DFT results

At the HSE06 level, Au4Ba3Sr (P3m1, No. 156) (remark: without LO-TO splitting) shows a highest optical phonon frequency at Γ of 111 cm-1.
According to HSE06, AlRh2Ta (P4/mmm, No. 123) (uniaxially strained by -3% along [110], zero transverse strain) has an electronic density of states near the Fermi level (within about 0.2 eV) of 0.354 states/eV per atom, a ⟨vF⟩ of 8.191 10⁵ m/s, an energy relative to the unstrained structure of 16.50 meV per atom and a stress along the uniaxial loading direction (positive for tension) of -12.70 GPa.